{"formula": "gas-phase TS for protolytic formation of SiCl3NHN(CH3)2 from SiCl4 and (CH3)2NNH2 with release of HCl", "case": "singlet reaction channel", "xc": "ωB97X-D3(BJ)", "distance between the H and Cl atoms of the bond being made [Å]": 1.82, "H–Cl Mayer bond order (forming bond)": 0.34}
{"formula": "the transition state of the gas-phase protolysis GeCl4 + HN(CH3)2 → GeCl3N(CH3)2 + HCl", "case": "singlet path", "xc": "ωB97X-D3(BJ)", "distance between the H and Cl atoms of the bond being made [Å]": 1.69, "H–Cl Mayer bond order (forming bond)": 0.49}